DFT results

Calculations on trigonal W3VS6Se2 (space group P3m1) (1 GPa) with r2SCAN+D3(BJ)-ATM yield a net magnetization of 0.08 μB/atom.
With r²SCAN, we obtain for tetragonal intermetallic PtRhCo8 (space group P4/m) (+2% equibiaxial strain in (001)) a net magnetization of 1.67 μB/atom.
Calculations on CrGa (space group P21) (on the lattice of CrSn) with r²SCAN yield a net magnetization of 0.00 μB/atom.
With r²SCAN, we obtain for Cs2RbFeF6 (space group I4/m) (spins alternating (110) planes) a net magnetization of 0.00 μB/atom.
Calculations on TiNiCo2 (space group P4/mmm) with LDA yield a net magnetization of 0.29 μB/atom.
With PBEsol, we obtain for rhombohedral osmium thallium bromide OsTlBr6 (space group R-3m) (ε_[11-20] = -1.5%, uniaxial) a net magnetization of 0.00 μB/atom.
With r2SCAN+rVV10, we obtain for tetragonal intermetallic Mn3Pt12Cu (space group P4/mmm) a net magnetization of 0.83 μB/atom.
With r²SCAN, we obtain for KCrTeO6 (space group P312) (at 5 GPa) a net magnetization of 0.11 μB/atom.
With PBEsol, we obtain for tetragonal intermetallic Au3Ni5 (space group I-4m2) (magnetic ordering: ferromagnetic) a net magnetization of 0.29 μB/atom.
With r²SCAN, we obtain for rhombohedral bismuth ruthenium iron oxide Bi2RuFeO6 (space group R-3m) a net magnetization of 0.60 μB/atom.
With HSE12s, we obtain for VNi2Te6 (space group C2/m) (at 3 GPa) a net magnetization of 0.26 μB/atom.
Calculations on tetragonal AgCrTeF2 (space group P4/mmm) (uud state) with LDA yield a net magnetization of 0.23 μB/atom.
Calculations on hexagonal intermetallic UAu2 (space group P6/mmm) with HSE06 (remark: not the ground state; doubtful: it relaxed to a cell whose proportions differ from the given one's by over 8%) yield a net magnetization of 0.80 μB/atom.
Calculations on monoclinic niobium manganese telluride NbMn2Te6 (space group C2/m) with LDA yield a net magnetization of 0.43 μB/atom.
Calculations on rhombohedral titanium vanadium chromium nitride Ti3VCrN5 (space group R3m) (+2% (0001) biaxial strain, out-of-plane dimension fixed) with HSE06 yield a net magnetization of 0.38 μB/atom.
Calculations on beta-manganese pyrovanadate (space group C2/m) (-2.4% equibiaxial strain in (001)) with MN15 yield a net magnetization of 0.91 μB/atom.